Computed values

PBE0-D3(BJ)/SMD//B3LYP-D4 gives F⁻ attack on a Si(GeH<sub>3</sub>)(OH)F-GeH<sub>3</sub> cluster representing SiGe with Si–Ge bond rupture in aqueous medium (with 3 extra explicit water molecules and 1 M etchant, via an associative route) (remark: this method missed its lab check; ωB97M-V's barriers for Ge and SiGe are far above those from measured etch rates) a ΔG‡ at 25 °C (maximum rise in G from the reactants or any prior minimum) of 32.9 kJ mol⁻¹ and a log10 of the Eyring rate constant per bond (s⁻¹) at 25 °C and 1 M etchant of 7.0.
r²SCAN+rVV10 predicts that a zero-bias junction of FE Hf<sub>0.5</sub>Zr<sub>0.5</sub>O<sub>2</sub>(001) (Pca2_1) with N-terminated TiN(111) on both sides (8 cation planes thick, ordered alloy, rock-salt TiN strained to fit the film, abrupt single-domain model, polarization counted from cubic fluorite, with 1 O added for each outermost cation at its top interface, polarized toward the top interface, planes counted from the interface that the polarization points away from) (remark: not checked against measurements; an electrode reconstructed) has an average Bader charge of the cations in cation plane 1 of 2.62 e, an average Bader charge of the cations in cation plane 2 of 2.67 e, an average Bader charge of the cations in cation plane 3 of 2.67 e, an average Bader charge of the cations in cation plane 4 of 2.67 e, an average Bader charge of the cations in cation plane 5 of 2.67 e and an average Bader charge of the cations in cation plane 6 of 2.67 e.